(3 0 1) antimony selenide bromide surface in Pnma, #62 | r²SCAN+D4 | surface energy: 0.19 J m⁻²
(0 0 1) Na₃CuGa₄Si₈O₂₄ surface in P2, #3 | r²SCAN | surface energy: 1.10 J m⁻²
(1 0 0) Ca₄La₆IrPd₃₉Al₁₀ surface in Pmmm, #47 | r²SCAN | surface energy: 1.30 J m⁻²
(10-10) ordered Cd₀.₇₅Zn₀.₂₅Te surface in P3m1, #156 | r²SCAN+rVV10 | surface energy: 0.32 J m⁻²